hexagonal close-packed Ir
functional: r2SCAN
reflectance trough wavelength: 600 nm
reflectivity at the dip wavelength: 63 %

ZrAgZn11 (C2/m)
functional: r2SCAN
reflectance trough wavelength: 530 nm
reflectivity at the dip wavelength: 55 %

La2Pt3AuSb4 (P-4m2)
functional: r2SCAN
La 5d orbital occupancy per atom: 2.1
centre of gravity of the occupied La 5d states with respect to the Fermi energy: -2.79 eV
La 4f orbital occupancy per atom: 0.2
centre of gravity of the occupied La 4f states with respect to the Fermi energy: -1.72 eV
Pt 5d orbital occupancy per atom: 9.1
centre of gravity of the occupied Pt 5d states with respect to the Fermi energy: -3.86 eV

Mg2PdGa3 (P63/mmc)
functional: r2SCAN
ΔH_f: -0.39 eV per atom

Ba3Ag4Al2 (C2/m)
functional: r2SCAN
elastic stiffness C11: 45.3 GPa
elastic stiffness C12: 23.5 GPa
elastic stiffness C13: 22.2 GPa
elastic stiffness C22: 72.6 GPa
elastic stiffness C23: 21.5 GPa
elastic stiffness C33: 55.2 GPa

Ba3AgTa2O9 (C2/m)
functional: HSE06
magnitude of the largest Ag magnetic moment within atomic spheres: 0.54 μB
magnitude of the largest O magnetic moment within atomic spheres: 0.12 μB

Ca4SnSb (P4/mmm)
functional: r2SCAN
Im ε_inter at ħω = 0.5 eV: 0.19
Im ε_inter at ħω = 0.75 eV: 0.08
Im ε_inter at ħω = 1 eV: 0.16
Im ε_inter at ħω = 1.25 eV: 3.5
Im ε_inter at ħω = 1.5 eV: 2.5
Im ε_inter at ħω = 2 eV: 4.7

RbTl2U3Se8 (Cm)
functional: r2SCAN+rVV10
ΔH_f: -1.22 eV per atom

Ca6ZnGa (I4/mmm)
functional: r2SCAN
avg. Bader vol. (Ca): 28.3 Å³
avg. Bader vol. (Zn): 46.3 Å³
avg. Bader vol. (Ga): 49.6 Å³

Sc3MgZn4 (I4/mmm)
functional: r2SCAN
σ_abs/V for a small spherical nanoparticle in water at λ = 400–700 nm: 16 μm²/μm³
σ_abs/V for a small spherical nanoparticle in water at λ = 700–1350 nm: 8.0 μm²/μm³

MgGeIrO6 (P-31c)
functional: r2SCAN
m_h* (ab plane): 2.5 m₀
hole effective mass along the c axis: 6.1 m₀

CaIrO3-type Al2O3 (Cmcm)
functional: r2SCAN
valence-band separation E_v1 − E_v2: 0.65 eV

Sc2ZrAgO (P4/mmm)
functional: r2SCAN
bulk elastic modulus: 124 GPa

PdPt2In2 (C2/c)
functional: r2SCAN
bare plasma frequency ω_pl: 4.91 eV
square root of the mean-square Fermi velocity: 6.96 ×10⁵ m/s
ρ_0λ product: 14.9 ×10⁻¹⁶ Ω m²
minimum plasma frequency: 4.06 eV
plasma frequency along the direction where it is highest: 5.73 eV
product of resistivity and electron mean free path along the most favourable axis: 11.5 ×10⁻¹⁶ Ω m²

BaRhGa2 (Cmcm)
functional: r2SCAN
ρ × λ (worst axis): 31.1 ×10⁻¹⁶ Ω m²

ordered SnTe0.5S0.5 (Pmc21)
functional: r2SCAN+rVV10
E_hull: 43 meV/atom
atomization energy per atom: 3.49 eV per atom
crystallographic density D_x: 5.71 g/cm^3
E_form (SOC): -0.349 eV per atom